Simulation summary

| formula | symmetry | method | result |
|---|---|---|---|
| Zr2Nb3N5 (zirconium niobium nitride) | R-3m | r²SCAN | E_form -1.45 eV per atom |
| WAl3N4 (tungsten aluminum nitride) | P2/m | GGA-PBE | calculated VBM–CBM gap 0.00 eV |